DFT results

formula & space group & system & theory & remark & net p-electron spin within the atom's projector augmented-wave sphere [electrons] \\
\hline
HfO2 & Pca21 & Sr on Hf's site next to Sr on Hf's site, charge -1, spin 1/2, about C1 symmetry, nucleus: O with 1 O at 2.06 Å and 4 Hf at 2.14 to 2.29 Å, 2.06 Å from the atom with the most spin & HSE & the electron may be partly the host's own & 0.297 \\
monoclinic ZrO2 & P21/c & Bi on Zr's site, charge 0, spin 1/2, about C1 symmetry, nucleus: O with 2 Zr at 2.03 to 2.14 Å and 1 Bi at 2.13 Å, 2.13 Å from the atom with the most spin & HSE & this charge is never the stable one & 0.100 \\
wurtzite AlN & - & Fe$_\text{Al}$ defect, charge +1, spin 2, about C3v symmetry, nucleus: N with 1 Fe at 1.89 Å and 3 Al at 1.95 Å, 1.89 Å from the atom with the most spin & HSE & - & -0.143 \\
theta-Al$_2$O$_3$ & - & Hf$_\text{Al}$–N$_\text{O}$ center, charge -1, spin 1/2, on the Al site with 6 O at a mean 1.93 Å and the O site with 4 Al at a mean 1.93 Å, about Cs symmetry, nucleus: O with 2 Al at 1.75 to 1.80 Å and 1 Hf at 2.04 Å, 2.04 Å from the atom with the most spin, mean of 2 alike & HSE & - & 0.029 \\
HfO$_4$Zr & Pc & Ga$_\text{Hf}$–Ta$_\text{Hf}$ center, polar orthorhombic phase, Hf and Zr in alternate (001) planes, charge +1, spin 1/2, about C1 symmetry, nucleus: O with 2 Zr at 2.04 to 2.15 Å and 1 Hf at 2.14 Å, 2.83 Å from the atom with the most spin & HSE & a lower, rearranged state exists & 0.013 \\
low quartz (O$_2$Si) & - & S$_\text{O}$–Cu$_\text{i}$ center, charge 0, spin 1/2, about C1 symmetry, nucleus: O with 2 Si at 1.61 to 1.66 Å, 2.86 Å from the atom with the most spin & HSE & this charge is never the stable one & 0.078 \\
hexagonal GaN & - & Pd$_\text{Ga}$ defect, charge 0, spin 3/2, about C3v symmetry, nucleus: N with 4 Ga at 1.94 to 1.95 Å, 4.92 Å from the atom with the most spin, mean of 6 alike & HSE & - & 0.011 \\